## 16-formula-unit rock-salt MgO cell with 1 Hf on the Mg sublattice and 1 empty Mg site, stress-free I4/mmm cell, most stable atomic arrangement found
r2SCAN+rVV10 results
remark: not checked against measurements
average Mg–ligand bond length: 2.099 Å
shortest Mg–X bond (X = any bonded atom): 1.973 Å
effective coordination number of Mg: 5.8
maximum Mg displacement from the ideal position: 0.14 Å
average Hf–ligand bond length: 2.064 Å
shortest Hf–X bond (X = any bonded atom): 2.037 Å